Simulation summary

| formula | space group | system | functional | remark | result |
|---|---|---|---|---|---|
| the gas-phase dissociative electron attachment e⁻ + Hf(NH2)2 → Hf(NH2) + NH2⁻ | - | - | PBE0-D3(BJ)//ωB97X-D3(BJ) | not checked against measurements; the spin-orbit correction may lower a closed shell slightly too much | Eth (thermochemical, 0 K) 3.81 eV |
| aqueous species SeO2(OH)⁻ | - | trigonal-pyramidal shape, multiplicity 1 | ωB97M-V/SMD//B3LYP-D4 with no outer waters | - | HOMO eigenvalue -9.383 eV; LUMO energy (may be a diffuse state) 1.076 eV; continuum solvation free energy ΔG_solv -318.4 kJ/mol; electric dipole moment with respect to the center of mass 7.21 D |
| the reaction C2H5* → CH3CH* + H* on N-terminated ε-TaN(10-11) | - | - | r2SCAN+rVV10//rev-vdW-DF2 | not checked against measurements | reaction energy with each species adsorbed separately -0.52 eV |
| CCHCC* → CHC* + C2* on Ir(211) | - | - | r2SCAN+rVV10//rev-vdW-DF2 | the same calculation in rev-vdW-DF2 missed its lab check | activation energy (Ea) relative to the adsorbed reactant state 1.11 eV |
| Si(111) surface with each topmost Si atom bonded to one H atom | - | etch step (*Si)Si(OH)3 + H2O(g) → *SiH + Si(OH)4(g) (H2O breaking the last Si-Si back bond; once the site has reacted with 2 H2O), periodic slab with a lateral area of 1.15 nm² | RPBE//r2SCAN+rVV10 | not checked against measurements; may include the relief of strain in an etched pit | energy of the separated products relative to the separated reactants -1.84 eV; final-state energy relative to the separated reactants (products still adsorbed) -1.58 eV; desorption energy of the gas-phase product -0.26 eV |
| Mo3Al | Pm-3n | randomly placed Al vacancies, c = 12.0/100 per lattice site, or 48% relative to Al sites only, static ions, directional average | PBEsol + Kubo-Greenwood | not checked against measurements | electrical resistivity in the T → 0 limit 89.3 μΩ cm; specific residual resistivity of the defects ρ0/c 7.5 μΩ cm per % of sites |
| dissociative electron capture by gaseous TaF5(PH3) to form the TaF5⁻ anion and neutral PH3 | - | - | r2SCAN-D4//ωB97X-D3(BJ) | not checked against measurements | Eth (thermochemical, 0 K) -0.48 eV |
| beta-NiAl | - | antimony substitutional on nickel | r2SCAN meta-GGA | not checked against measurements | trace of the relaxation volume tensor 16.0 Å³; slope of the defect formation energy versus biaxial strain in the (001) plane (tensile positive) -127 meV/%; strain derivative of the defect formation energy under uniaxial tension along [100] -39 meV/% |
| one scandium atom on free-standing monolayer 1H-MoSe2 with one molybdenum vacancy | - | as adsorbed, periodic sheet model with 80 atoms | HSE06+rVV10 on r2SCAN+rVV10 geometries | - | highest occupied eigenvalue aligned to the electrostatic vacuum potential on the atom's side -5.81 eV; E_LUMO vs. vacuum level on the side with the atom -4.91 eV |
| α-Si3N4 | P31c | Ta on Si's site, on the 6c site with 4 N neighbours at a mean 1.74 Å | DD-RSH-CAM | - | nearest-neighbour distance dNN of Ta (neighbour: N), charge -3 1.99 Å; Ta dopant offset from the lattice site at q = -3 0.37 Å; nearest-neighbour distance dNN of Ta (neighbour: N), charge -4 1.98 Å; Ta dopant offset from the lattice site at q = -4 0.70 Å; nearest-neighbour distance dNN of Ta (neighbour: N), charge -5 1.96 Å; Ta dopant offset from the lattice site at q = -5 0.74 Å |
| fivefold site on the (100) surface of ScF3 | - | ligand transfer F* + AlCl(CH3)2 → CH3* + AlFCl(CH3), which hands CH3 to a top Sc atom (originally bonded to 5 F), lateral cell area of 1.62 nm² | transition-state theory on HSE06-D3(BJ)//r2SCAN+rVV10 | r2SCAN+rVV10 missed its lab check on barriers; a higher saddle may lie on the way; a lower path may exist; the barrier may be largely the molecule's release from another site; the products lie above the transition state | log10 k_ads→TS (s⁻¹) at 150 °C, adsorbed state as reactant 1.8; log10 k_ads→TS (s⁻¹) at 250 °C, adsorbed state as reactant 3.6; log10 k_ads→TS (s⁻¹) at 350 °C, adsorbed state as reactant 4.8 |
| amorphous In-Ga-Zn-O (In:Ga:Zn = 5:1:3) | - | Zn atom (neighbours O at 1.92, 1.95 and 1.98 Å; H at 1.74 Å; nearest metal In at 3.21 Å; 1.74 Å from the defect) at an O vacancy holding two H (charge 0; as two H on metals; the missing O was bonded to 3 In and 1 Zn; nearest metals In at 2.0 Å, In at 2.5 Å, Zn at 2.5 Å, In at 2.7 Å and In at 2.8 Å) | r2SCAN meta-GGA | not checked against measurements; a learned potential made the glass; includes a lasting rearrangement of the glass; with the core hole its sign may differ | initial-state zinc 1s core-electron binding energy minus its mean value in the film without defects 0.38 eV; initial-state Zn 1s core-level binding energy shift relative to the same atom in the defect-free structure 0.56 eV |